r2SCAN meta-GGA run on orthorhombic intermetallic Zr₂CdIn [Cmmm] finished: plasma frequency ω_p = 4.21 eV, rms Fermi velocity ⟨v_F²⟩^(1/2) = 4.58 ×10⁵ m/s, figure of merit ρ_0λ = 13.4 ×10⁻¹⁶ Ω m², minimum plasma frequency = 3.24 eV, Drude plasma energy (maximum over directions) = 4.72 eV, product of bulk resistivity and mean free path (ρ_0λ) along the optimal axis = 10.6 ×10⁻¹⁶ Ω m²
r2SCAN meta-GGA run on TaCrAl [Imma] finished: plasma frequency ω_p = 2.19 eV, rms Fermi velocity ⟨v_F²⟩^(1/2) = 2.19 ×10⁵ m/s, figure of merit ρ_0λ = 23.9 ×10⁻¹⁶ Ω m², minimum plasma frequency = 1.83 eV, Drude plasma energy (maximum over directions) = 2.69 eV, product of bulk resistivity and mean free path (ρ_0λ) along the optimal axis = 16.3 ×10⁻¹⁶ Ω m²